First-principles data

crystal  system  theory  remark  mean cation–anion bond length in cation layer 13 (numbered from the positively polarized face) [Å]  mean cation–anion bond length in cation layer 14 (numbered from the positively polarized face) [Å]  mean cation–anion bond length in cation layer 15 (numbered from the positively polarized face) [Å]  mean cation–anion bond length in cation layer 16 (numbered from the positively polarized face) [Å]
a free-standing (101) film of 16 cation layers cut from polar orthorhombic (Pca21) ZrO2  polar axis c, bare, faces named by its polarization as cut  r2SCAN+rVV10  not checked against measurements; the film left that phase as it relaxed, and what it became depends on the search  2.141  2.143  2.105  2.081